Calculated properties

[r2SCAN+rVV10] wurtzite Al₀.₇₅Sc₀.₂₅N doped with O (12.5% of anion sites), charge-compensated by cation vacancies (4.17% of cation sites), 0 GPa, Al₃₄Sc₁₂N₄₂O₆ quasirandom supercell, single configuration: Al effective coordination number = 4.0, average bond distance of Al to its bonded neighbors = 1.887 Å, Sc effective coordination number = 4.1, average bond distance of Sc to its bonded neighbors = 2.076 Å, N effective coordination number = 3.7, average bond distance of N to its bonded neighbors = 1.923 Å
[r2SCAN] wurtzite GaN doped with 16.7% In on the cation sites, (0001) film, -3% biaxial strain, one Ga₄₀In₈N₄₈ SQS (remark: not checked against measurements): k_t² = 0.6 %
[r2SCAN ΔSCF on r2SCAN+rVV10 geometries] bare CoSi2(111), ending in a Si-Co-Si trilayer, C atom (bonded to 3 H and O) of intact adsorbed SiMe3(OMe), coverage 0.91 per nm² (remark: its lab check passed, but had no case like this): C 1s BE (vs. EF, one-point calibration to experiment) = 286.37 eV
[PBE0-D3(BJ)//ωB97X-D3(BJ)] the gas-phase dissociative electron attachment e⁻ + Al(MeCp)Me → AlMe + MeCp⁻ (remark: not checked against measurements): thermodynamic threshold (T = 0 K) = 0.52 eV
[RPBE at r2SCAN's lattice] wurtzite GaN, interstitial O atom (Oᵢ), charge 0, Cs symmetry, local vibrational mode: the highest of 3, mainly a stretch of N-O: wave number within the harmonic approximation = 1005 1/cm
[r2SCAN+rVV10] EtNH2 adsorbed on bare NiSi(010), in the setting Pnma, whose b is the shortest axis, molecular adsorption, coverage 0.89 nm⁻² (remark: the thin slab distorts; the surface is metastable, as it has a lower form): Bader charge on the adsorbate (net, positive for electron loss) = -0.05 e, ΔΦ_ads = -1.04 eV
[optB88-vdW//rev-vdW-DF2] reaction NH3* → NH2* + H* on Ru(0001) precovered with 2.9 tmm per nm², 1.02 nm² cell, tmm: trimethylenemethane (remark: not checked against measurements): reaction energy E_rxn, non-interacting separate adsorbates = -0.35 eV
[rev-vdW-DF2 on r2SCAN+rVV10 geometries] one tantalum atom on an unsupported, defect-free monolayer of GaSe (remark: not checked against measurements; the highest hop lies on one face, not in the crossing; a lower state that displaces an atom of the sheet isn't counted): penetration barrier through the sheet from the most stable site = 3.36 eV
[r2SCAN ΔSCF on r2SCAN+rVV10 geometries] bare (100) face of TiN, C atom (bonded to H and 2 C; one of 2 alike) of intact adsorbed CoCp(CO)2, surface coverage 0.86 nm⁻² (remark: not checked against measurements; partly dissociated, with a bond stretched by over 18%): core-level C 1s binding-energy shift (relative to C bonded to H, 2 C and Co in gaseous CoCp(CO)2, after adding the adsorbate-free surface's work function) = -4.18 eV, initial-state part of the C 1s shift (relative to C bonded to H, 2 C and Co in gaseous CoCp(CO)2, after adding the adsorbate-free surface's work function) = -2.15 eV, final-state (screening) part of the C 1s shift (relative to C bonded to H, 2 C and Co in gaseous CoCp(CO)2, after adding the adsorbate-free surface's work function) = -2.03 eV
[PBEsol on r2SCAN+rVV10 geometries] substrate-free HfO₂ film 5 cation layers thick, cut parallel to the (101) plane of the tetragonal P42/nmc crystal, top and bottom surfaces each with 6 H₂O added per 45 Å², Miller indices of the 3.6 × 3.6 × 5.2 Å cell (remark: not checked against measurements; some molecules are loosely bound and turn easily; sensitive to the arrangement of H): abs(E_vac(top face) − E_vac(bottom face)) = 0.01 eV
[scalar-relativistic MP2] Cu–Ru pair (neutral atoms, isolated), most stable electronic state found, E = 0 for the dissociated atoms (remark: not checked against measurements): pair potential V(r) at r = 0.7 Å = 568.7 eV, pair potential V(r) at r = 0.8 Å = 328.2 eV, pair potential V(r) at r = 0.9 Å = 197.9 eV, pair potential V(r) at r = 1.3 Å = 27.79 eV, pair potential V(r) at r = 1.4 Å = 16.91 eV, pair potential V(r) at r = 1.6 Å = 6.047 eV
[LAK + Boltzmann transport with a constant mean free path] Ti5Al2C3 (space group R-3m), r2SCAN structure (remark: the same calculation in r2SCAN missed its lab check; so anisotropic that a polycrystal's value can lie far from the mean): initial slope dρ_H/dB of the ordinary Hall resistivity for B ∥ a at 295 K (negative if electron-like) = -3.42 ×10⁻¹⁰ m³/C, weak-field ordinary Hall constant at 295 K for a c-axis field (positive if hole-like) = 2.63 ×10⁻¹⁰ m³/C, direction-averaged ordinary low-field Hall coefficient RH at 295 K (negative for electrons) = -1.40 ×10⁻¹⁰ m³/C
[ωB97M-V/SMD//B3LYP-D4] transition state in the aqueous cleavage of the Y-O bond of Y(OH)F(H2O)-OY(OH)2(H2O) (a cluster model of Y2O3) by acid hydrolysis with H3O⁺, 3 further explicit waters, etchant at 1 mol/L, hydrolysis; at this point: Y-O breaks: Y-O WBO (bond to leaving group) = 0.10, intrinsic atomic orbital (IAO) charge on the Y center = 1.57 e, charge of the departing O atom in the intrinsic atomic orbital basis = -0.87 e
[HSE06] V_N near the SiO₂/Si₃N₄ interface, d = 1.1 Å from interface 2 into a-Si₃N₄, local coordination 3 × Si (remark: one site in one model; the defect moves or rebonds away from this site): net spin moment, q = 0 = 1 μB, shortest Si–Si internuclear distance across the vacancy with defect charge q = 0 = 2.75 Å, peak single-atom spin from Hirshfeld population analysis, on Si, in the 0 charge state = 0.43 μB
[r2SCAN-D4/SMD//B3LYP-D4 with no outer waters] aqueous conversion of [Y(C2H3O2)(H2O)6]²⁺ (dodecahedral, singlet, ligand bound by 2 carboxyl O) to [Y(C2H3O2)(H2O)8]²⁺ (tricapped trigonal prismatic, singlet, ligand bound by 1 carboxyl O), balanced by liquid water; ligand, in any protonation state: acetate (remark: not checked against measurements): ΔG⦵ at 25 °C = 13.6 kJ mol⁻¹
[r2SCAN+rVV10] substrate-free Hf₀.₅Zr₀.₅O₂ film 8 cation layers thick, cut parallel to the (112) plane of the tetragonal P42/nmc crystal, 3.6 x 3.6 x 5.2 Å reference cell for hkl, interleaved Hf and Zr planes, top and bottom surfaces each with 1 H₂O adsorbed per 37 Å² cell (remark: this method missed its lab check; it may have no barrier to the lower form; only metastable): surface formation energy (mean of both faces, relative to the crystal and free H2O at 0 K) = 0.9 J/m²